Calculations on a V_{K}⁰ center in Cl₂I₂K₂Mg (space group I4/mmm, No. 139) (35 atoms per supercell, pure elements as reference) with r2SCAN+D4 yield an E_form of 4.84 eV.

Calculations on a Pd_{Se}⁰ center in Pd₃Se₄Y (space group Pm3̄n, No. 223) (32 atoms per supercell, pure elements as reference) with MACE-MPA-0 (machine-learned potential) yield an E_form of 2.04 eV.

Calculations on a V_{Zr}⁰ center (site 3 of 3) in HfS₄Se₄Zr₃ (space group P1, No. 1) (24 atoms per supercell, pure elements as reference) with HSE06+D3(BJ) (remark: doubtful: it includes the strain energy of another functional's geometry) yield an E_form of 7.40 eV.

Calculations on a Mn_{Br}⁰ center in Br₆K₄Mn (space group R3̄c, No. 167) (44 atoms per supercell, pure elements as reference) with r²SCAN yield an E_form of 6.33 eV.

With PBEsol, we obtain for a Sᵢ⁰ center in GeLa₂S₅ (space group Pbam, No. 55) (32 atoms per supercell, pure elements as reference) an E_form of 1.22 eV.

Calculations on a V_{Ta}⁰ center (site 1 of 2) in C₅Ta₄Zr (space group I4/mmm, No. 139) (50 atoms per supercell, pure elements as reference) with MACE-MPA-0 (machine-learned potential) yield an E_form of 4.58 eV.

Calculations on a Sr_{Ca}⁰ center in CaSiSr (space group P31m, No. 157) (27 atoms per supercell, pure elements as reference) with GAM (remark: doubtful: it includes the strain energy of another functional's geometry) yield an E_form of 0.39 eV.

With r²SCAN, we obtain for a neutral Zn vacancy in Sc4IrPt2Zn (space group R-3m) (32-atom cell, from the pure elements) an E_form of 0.40 eV.

Calculations on a neutral Y vacancy (15-fold site) in Y3AlN (space group Cmcm) (30-atom cell, from the pure elements) with PBEsol yield an E_form of 2.97 eV.

With r²SCAN, we obtain for a V_{Ni}⁰ center (next to 4 Fe, 4 Ni, 2 Pd and 2 Pt) in Fe₃Ni₄PdPt₄ (space group Pm, No. 6) (24 atoms per supercell, pure elements as reference) (remark: doubtful: it includes the strain energy of another functional's geometry) an E_form of 1.50 eV.

Calculations on a neutral Nb vacancy (site 1 of 4) in Hf2Nb4CN5 (space group P3m1) (48-atom cell, from the pure elements) with MACE-MPA-0 (machine-learned potential) yield an E_form of 3.81 eV.

With PBEsol, we obtain for an Au_{S}⁰ center in Au₃CsS₂ (space group P3̄m1, No. 164) (36 atoms per supercell, pure elements as reference) an E_form of 2.46 eV.

With HSE06, we obtain for a neutral Ga vacancy (next to 2 As and 2 Sb) in In2Ga3As4Sb (space group Cm) (30-atom cell, from the pure elements) (remark: doubtful) an E_form of 3.49 eV.

With HSE06, we obtain for a neutral S vacancy (site 3 of 3) in La3CrAlS7 (space group P63) (24-atom cell, from the pure elements) (remark: doubtful: it includes the strain energy of another functional's geometry) an E_form of 3.67 eV.

With HSE06, we obtain for a V_{C}⁰ center (site 6 of 6) in C₆MoSi₂W₃ (space group P3m1, No. 156) (48 atoms per supercell, pure elements as reference) (remark: doubtful: it includes the strain energy of another functional's geometry) an E_form of -0.23 eV.

Calculations on a V_{Sn}⁰ center (4-fold site) in Rh₄Sn₃Sr₂Zn (space group P4̄m2, No. 115) (30 atoms per supercell, pure elements as reference) with PBEsol yield an E_form of 2.60 eV.

Calculations on a neutral Zn-on-Hg antisite (site 3 of 3) in HgZnS2 (space group Pm) (24-atom cell, from the pure elements) with LDA (remark: doubtful: it includes the strain energy of another functional's geometry) yield an E_form of -1.01 eV.

Calculations on a V_{Re}⁰ center in NiRe₂O₈ (nickel perrhenate) (space group P3̄m1, No. 164) (33 atoms per supercell, pure elements as reference) with HSE06 (remark: doubtful: it includes the strain energy of another functional's geometry) yield an E_form of 12.33 eV.

With HSE06, we obtain for a Sb_{Ag}⁰ center in AgIn₃Sb₂Te₂ (space group P4̄m2, No. 115) (32 atoms per supercell, pure elements as reference) (remark: doubtful: it includes the strain energy of another functional's geometry) an E_form of 2.45 eV.

Calculations on a V_{La}⁰ center (site 1 of 3) in CaLa₃Pt₂ (space group Pmc2₁, No. 26) (24 atoms per supercell, pure elements as reference) with rMS-RPBEl (remark: doubtful: it includes the strain energy of another functional's geometry) yield an E_form of 1.57 eV.

With r²SCAN, we obtain for a neutral O vacancy in Y2LuAlO6 (space group R-3) (30-atom cell, from the pure elements) an E_form of 7.00 eV.

With r²SCAN, we obtain for a Zr_{Sn}⁰ center (site 1 of 2) in Se₁₀Sn₂TiZr₂ (space group P3m1, No. 156) (45 atoms per supercell, pure elements as reference) (remark: doubtful: it includes the strain energy of another functional's geometry) an E_form of -2.81 eV.

Calculations on a neutral As vacancy (site 2 of 3) in Y6PAs5 (space group C2/m) (36-atom cell, from the pure elements) with LDA (remark: doubtful: it includes the strain energy of another functional's geometry) yield an E_form of 3.60 eV.

Calculations on a V_{Ge}⁰ center (site 6 of 6) in Ge₆SSe₃Te₂ (space group P3m1, No. 156) (36 atoms per supercell, pure elements as reference) with PBEsol+SOC (remark: doubtful: it includes the strain energy of another functional's geometry) yield an E_form of 0.80 eV.